Y4C3 [I-43d]
functional: r2SCAN
stiffness coefficient c11: 114 GPa
stiffness coefficient c12: 65.6 GPa
stiffness coefficient c44: 30.9 GPa

ZnMn2SnO6 [R3]
functional: r²SCAN+U and HSE06
stiffness coefficient c11: 309 GPa
stiffness coefficient c12: 150 GPa
stiffness coefficient c13: 109 GPa
stiffness coefficient c33: 234 GPa
stiffness coefficient c44: 49.1 GPa
stiffness coefficient c14: 13.5 GPa

CdBeSe2 [I-42d]
functional: r2SCAN
stiffness coefficient c11: 97.0 GPa
stiffness coefficient c12: 52.0 GPa
stiffness coefficient c13: 50.8 GPa
stiffness coefficient c33: 78.9 GPa
stiffness coefficient c44: 39.5 GPa
stiffness coefficient c66: 39.3 GPa

BiVO4 [C2]
functional: r2SCAN
stiffness coefficient c11: 49.7 GPa
stiffness coefficient c12: 8.2 GPa
stiffness coefficient c13: 22.0 GPa
stiffness coefficient c22: 34.3 GPa
stiffness coefficient c23: 3.9 GPa
stiffness coefficient c33: 66.8 GPa

Li8CoO6 [P63cm]
functional: r²SCAN+U and HSE06
stiffness coefficient c11: 146 GPa
stiffness coefficient c12: 51.0 GPa
stiffness coefficient c13: 45.4 GPa
stiffness coefficient c33: 144 GPa
stiffness coefficient c44: 57.2 GPa

InNb3O9 [P21]
functional: r2SCAN
stiffness coefficient c11: 213 GPa
stiffness coefficient c12: 47.3 GPa
stiffness coefficient c13: 57.8 GPa
stiffness coefficient c22: 197 GPa
stiffness coefficient c23: 21.1 GPa
stiffness coefficient c33: 174 GPa

ScInCrF6 [C2]
functional: r²SCAN+U and HSE06
stiffness coefficient c46: -2.9 GPa

Cr2VS4 [Cm]
functional: r²SCAN and HSE06
stiffness coefficient c44: 67.9 GPa
stiffness coefficient c55: 56.9 GPa
stiffness coefficient c66: 56.6 GPa
stiffness coefficient c15: -10.8 GPa
stiffness coefficient c25: 9.2 GPa
stiffness coefficient c35: 20.2 GPa